Simulation summary

With r2SCAN+U, we obtain for β-VTeO4 (space group P21/c) a bipolar splitting of 0.00 eV. Calculations on VMnCuO₄ (space group #63) with r2SCAN+U+rVV10 yield a bipolar splitting of 0.00 eV.